DFT results

Compound; Case; Method; Remark; Fluorine–magnesium bond distance to the surface [angstrom]; Vertical distance above the highest heavy atom of the adsorbate-free surface [angstrom]
bare MgO(100) surface; F atom (bonded to Mg of the surface) of reacted CF2 (split into CO (with O from the slab, on Mg) and 2 × F (on Mg)), adsorbed at an areal density of 0.71/nm²; r2SCAN+rVV10; other products may be lower; 1.87; 2.0